At the r2SCAN level, BiPt10La (Pmmm, orthorhombic) shows an electric field gradient Vzz at La of 13.2 ×10²¹ V/m², a ηQ(La) of 0.09, a modulus of the lanthanum nuclear quadrupole coupling e²Qq/h of 65.7 MHz, a highest zero-field quadrupole resonance frequency of the La nuclei of 14.1 MHz, an electric field gradient Vzz at Bi of 51.2 ×10²¹ V/m² and a ηQ(Bi) of 0.15. At the r2SCAN level, RaGeO3 (P2_12_12_1, orthorhombic) shows an electric field gradient Vzz at Ra of 20.8 ×10²¹ V/m², a ηQ(Ra) of 0.92, an electric field gradient Vzz at Ge of -11.6 ×10²¹ V/m², a ηQ(Ge) of 0.81, a modulus of the germanium nuclear quadrupole coupling e²Qq/h of 54.8 MHz and a highest zero-field quadrupole resonance frequency of the Ge nuclei of 8.62 MHz. According to r2SCAN+U, CrMgSi4O10 (P4/ncc, tetragonal) has an electric field gradient Vzz at Mg of 0.67 ×10²¹ V/m², a ηQ(Mg) of 0.00, a modulus of the magnesium nuclear quadrupole coupling e²Qq/h of 3.23 MHz, a highest zero-field quadrupole resonance frequency of the Mg nuclei of 0.970 MHz, an electric field gradient Vzz at Cr of 4.51 ×10²¹ V/m² and a ηQ(Cr) of 0.00. According to r2SCAN, Mg3Ru3Ga2B (P-62m) has an electric field gradient Vzz at Mg of -0.59 ×10²¹ V/m², a ηQ(Mg) of 0.40, a modulus of the magnesium nuclear quadrupole coupling e²Qq/h of 2.82 MHz, a highest zero-field quadrupole resonance frequency of the Mg nuclei of 0.821 MHz, an electric field gradient Vzz at Ru of 1.41 ×10²¹ V/m² and a ηQ(Ru) of 0.04. At the r2SCAN level, Al4PdNiCo2 (R-3m, rhombohedral) shows an electric field gradient Vzz at Co of 0.03 ×10²¹ V/m², an electric field gradient Vzz at Ni of -0.30 ×10²¹ V/m², a ηQ(Ni) of 0.00, a modulus of the nickel nuclear quadrupole coupling e²Qq/h of 1.18 MHz, a highest zero-field quadrupole resonance frequency of the Ni nuclei of 0.590 MHz and an electric field gradient Vzz at Pd of 0.34 ×10²¹ V/m². According to r2SCAN+rVV10, Mg4TeSe2S (P-4m2) has an electric field gradient Vzz at Te of 9.90 ×10²¹ V/m², a ηQ(Te) of 0.00, an electric field gradient Vzz at Se of -0.85 ×10²¹ V/m², a ηQ(Se) of 0.91, an electric field gradient Vzz at S of -2.28 ×10²¹ V/m² and a ηQ(S) of 0.00. At the r2SCAN level, Rh4BaSi4 (I4/m, tetragonal) shows an electric field gradient Vzz at Ba of 7.15 ×10²¹ V/m², a ηQ(Ba) of 0.00, a modulus of the barium nuclear quadrupole coupling e²Qq/h of 40.8 MHz, a highest zero-field quadrupole resonance frequency of the Ba nuclei of 20.4 MHz, an electric field gradient Vzz at Rh of 4.33 ×10²¹ V/m² and a ηQ(Rh) of 0.28. At the r2SCAN level, BiHf4SbAs2 (P-6m2, hexagonal) shows an electric field gradient Vzz at Bi of -7.73 ×10²¹ V/m², a ηQ(Bi) of 0.00, a modulus of the bismuth nuclear quadrupole coupling e²Qq/h of 78.9 MHz, a highest zero-field quadrupole resonance frequency of the Bi nuclei of 13.1 MHz, an electric field gradient Vzz at Sb of -3.61 ×10²¹ V/m² and a ηQ(Sb) of 0.00. According to r2SCAN, Er2SiO4Se (Pbcm, orthorhombic) has an electric field gradient Vzz at Si of 2.36 ×10²¹ V/m², a ηQ(Si) of 0.14, an electric field gradient Vzz at Se of 4.83 ×10²¹ V/m² and a ηQ(Se) of 0.95. At the r2SCAN level, ordered Ba0.5Sr0.5In2 (P-6m2, hexagonal) shows an electric field gradient Vzz at Ba of 2.32 ×10²¹ V/m², a ηQ(Ba) of 0.00, a modulus of the barium nuclear quadrupole coupling e²Qq/h of 13.2 MHz, a highest zero-field quadrupole resonance frequency of the Ba nuclei of 6.62 MHz, an electric field gradient Vzz at Sr of 0.59 ×10²¹ V/m² and a ηQ(Sr) of 0.00. According to r2SCAN+rVV10, YKFr2At6 (Fm-3m, cubic) has an electric field gradient Vzz at Fr of 0.00 ×10²¹ V/m², an electric field gradient Vzz at K of 0.00 ×10²¹ V/m², an electric field gradient Vzz at Y of 0.00 ×10²¹ V/m², an electric field gradient Vzz at At of 24.8 ×10²¹ V/m² and a ηQ(At) of 0.00. According to r2SCAN, Y8Si3PS4 (R-3m) has an electric field gradient Vzz at Si of 0.25 ×10²¹ V/m², a ηQ(Si) of 0.73, an electric field gradient Vzz at P of 0.94 ×10²¹ V/m² and a ηQ(P) of 0.00. According to r2SCAN, WMoO6 (R3m) has an electric field gradient Vzz at W of 14.1 ×10²¹ V/m², a ηQ(W) of 0.00, an electric field gradient Vzz at Mo of 4.56 ×10²¹ V/m², a ηQ(Mo) of 0.00, a modulus of the molybdenum nuclear quadrupole coupling e²Qq/h of 2.42 MHz and a highest zero-field quadrupole resonance frequency of the Mo nuclei of 0.727 MHz. According to r2SCAN+rVV10, CeCs2As2O6 (C2/m, monoclinic) has an electric field gradient Vzz at As of -22.6 ×10²¹ V/m², a ηQ(As) of 0.02, a modulus of the arsenic nuclear quadrupole coupling e²Qq/h of 170 MHz and a highest zero-field quadrupole resonance frequency of the As nuclei of 84.8 MHz. At the r2SCAN level, Mg3Ga (Pm-3m) shows an electric field gradient Vzz at Mg of -0.25 ×10²¹ V/m², a ηQ(Mg) of 0.00, a modulus of the magnesium nuclear quadrupole coupling e²Qq/h of 1.21 MHz, a highest zero-field quadrupole resonance frequency of the Mg nuclei of 0.362 MHz and an electric field gradient Vzz at Ga of 0.00 ×10²¹ V/m². According to r2SCAN+rVV10, SrCdBiI (R-3m) has an electric field gradient Vzz at Sr of 0.79 ×10²¹ V/m², a ηQ(Sr) of 0.00, a modulus of the strontium nuclear quadrupole coupling e²Qq/h of 5.84 MHz, a highest zero-field quadrupole resonance frequency of the Sr nuclei of 0.973 MHz, an electric field gradient Vzz at Cd of 0.035 ×10²¹ V/m² and a ηQ(Cd) of 0.00. At the r2SCAN level, Zn2Pt3Mn (P4/mmm, tetragonal) shows an electric field gradient Vzz at Mn of -2.28 ×10²¹ V/m², a ηQ(Mn) of 0.00, a modulus of the manganese nuclear quadrupole coupling e²Qq/h of 18.2 MHz, a highest zero-field quadrupole resonance frequency of the Mn nuclei of 5.46 MHz, an electric field gradient Vzz at Zn of -2.15 ×10²¹ V/m² and a ηQ(Zn) of 0.00. According to r2SCAN, Y3GeS2 (Immm) has an electric field gradient Vzz at Ge of 1.82 ×10²¹ V/m², a ηQ(Ge) of 0.64, a modulus of the germanium nuclear quadrupole coupling e²Qq/h of 8.63 MHz, a highest zero-field quadrupole resonance frequency of the Ge nuclei of 1.39 MHz, an electric field gradient Vzz at S of 0.67 ×10²¹ V/m² and a ηQ(S) of 0.20. According to r2SCAN, Ag2Zn3Ga3 (C2/m) has an electric field gradient Vzz at Ag of -5.23 ×10²¹ V/m² and a ηQ(Ag) of 0.93. At the r2SCAN level, Sn3Rh4YLa2 (P-4m2, tetragonal) shows an electric field gradient Vzz at La of 6.13 ×10²¹ V/m², a ηQ(La) of 0.52, a modulus of the lanthanum nuclear quadrupole coupling e²Qq/h of 30.5 MHz, a highest zero-field quadrupole resonance frequency of the La nuclei of 6.36 MHz, an electric field gradient Vzz at Y of 8.80 ×10²¹ V/m² and a ηQ(Y) of 0.00. At the r2SCAN+rVV10 level, AuTl2Cl4 (P4/mmm, tetragonal) shows an electric field gradient Vzz at Tl of -2.02 ×10²¹ V/m², a ηQ(Tl) of 0.78, an electric field gradient Vzz at Cl of 15.3 ×10²¹ V/m², a ηQ(Cl) of 0.04, a modulus of the chlorine nuclear quadrupole coupling e²Qq/h of 30.2 MHz and a highest zero-field quadrupole resonance frequency of the Cl nuclei of 15.1 MHz. According to r2SCAN+rVV10, C3H8N4O2S (P21/c) has an electric field gradient Vzz at S of 21.1 ×10²¹ V/m², a ηQ(S) of 0.55, a modulus of the sulfur nuclear quadrupole coupling e²Qq/h of 35.5 MHz and a highest zero-field quadrupole resonance frequency of the S nuclei of 18.6 MHz. According to r2SCAN+rVV10, (N2H6)Br2·2H2O (P21/c) has an electric field gradient Vzz at N of 8.44 ×10²¹ V/m², a ηQ(N) of 0.09, a modulus of the nitrogen nuclear quadrupole coupling e²Qq/h of 4.17 MHz, a highest zero-field quadrupole resonance frequency of the N nuclei of 3.22 MHz, an electric field gradient Vzz at O of -12.0 ×10²¹ V/m² and a ηQ(O) of 0.86. According to r2SCAN, Ca3C3Se (Cmmm, orthorhombic) has an electric field gradient Vzz at Se of -6.90 ×10²¹ V/m² and a ηQ(Se) of 0.15.